DFT results

Tungsten at the chromium position in tetragonal Hf2CrSi2 (P4/mbm) (substituted fraction x = 1/6) was studied in PET-OMat-S (machine-learned potential), where its substitution energy equals -0.31 eV.
Vanadium at the chromium position (4-fold site) in tetragonal MgCr5Se8 (I-4m2) (substituted fraction x = 1/10) was studied in DFT (PBEsol), where its lattice constant a equals 7.447 Å, its lattice constant c equals 10.53 Å, its mean distance from the doped site to its 4 nearest neighbours equals 2.433 Å and its change in volume per atom equals 0.182 %.
Silicon at the gallium position (site 3 of 4) in rhombohedral In3Ga4P5As2 (R3m) (substituted fraction x = 1/12) was studied in HSE06 hybrid DFT, where its calculated widest gap near the Fermi level equals 0.490 eV and its calculated gap between filled and empty levels equals 0.000 eV.
cubic Ag3BiSe4 (P-43m) was studied in DFT (PBEsol), where its calculated band gap equals 0.00 eV.
Within r2SCAN meta-GGA, a neutral Fe vacancy in LaMnFeSi2 (I-4m2) (25-atom cell) is found to have a mean outward shift of the defect site's first shell of neighbours of 0.083 Å and a largest shift of a host atom of 0.152 Å.
Within r2SCAN+rVV10, zirconium at the titanium position in tetragonal Ti2VAu (P42/mmc) (substituted fraction x = 1/16) (remark: doubtful: it includes the strain energy of another functional's geometry) is found to have a substitution energy of 0.45 eV.
A neutral boron-on-phosphorus antisite in tetragonal BaIr2BP (I4mm) (25-atom supercell) was studied in DFT (PBEsol), where its density of states within about 0.4 eV of the Fermi level equals 0.276 states/eV per atom.
Neutral oxygen at an interstitial site in monoclinic Sr2PdAg (P21/m) (32-site supercell, all Δμ = 0 relative to the elemental phases) was studied in DFT (PBEsol), where its defect formation energy equals -3.86 eV.
Within r2SCAN meta-GGA, orthorhombic ordered In0.5Ga0.5P0.25As0.75 (Cmm2) is found to have a lattice constant a of 8.214 Å, a lattice constant b of 8.239 Å and a lattice constant c of 5.871 Å.
The (100) surface of CrN (I4/m) (11.2 Å film) was studied in DFT (PBEsol), where its surface energy equals 1.51 J/m2.
Within DFT (PBEsol), CrCdO6I (P312) (remark: not the ground state; without LO-TO splitting) is found to have a top optical phonon of 643 cm-1.
Na substituting for Mg (site 1 of 2) in Mg2SiO4 (P-3m1) (1 in 12) was studied in r2SCAN meta-GGA, where its lattice constant a equals 6.030 Å, its lattice constant c equals 4.782 Å, its mean distance from the doped site to its 6 nearest neighbours equals 2.371 Å and its change in volume per atom equals 3.188 %.